First-principles data

orthorhombic tungsten(VI) dioxydiiodide (WO₂I₂) (Imm2, no. 44) by r2SCAN+rVV10 => net magnetization 0.00 μB/atom
Na2CoAlO4 (C2/m) by r2SCAN+U => net magnetization 0.00 μB/atom
orthorhombic Cd₂LuF₇ (Aem2, no. 39) by DFT-r2SCAN => net magnetization 0.00 μB/atom
tetragonal GaCuLi₂P₂ (I4̄2d, no. 122) by r2SCAN+rVV10 => net magnetization 0.00 μB/atom
hexagonal SnCdCa (P6₃mc, no. 186) by DFT-PBE => net magnetization 0.00 μB/atom
triclinic molybdenum(V) chloride (MoCl₅) (P1̄, no. 2) by r2SCAN+U+rVV10 (remark: the magnetic order is undecided) => net magnetization 0.17 μB/atom
trigonal BiNi₃Mg₂ (P3̄m1, no. 164) by DFT-r2SCAN => net magnetization 0.00 μB/atom
monoclinic CaFeO₅P (P2₁/c, no. 14) by DFT-r2SCAN => net magnetization 0.00 μB/atom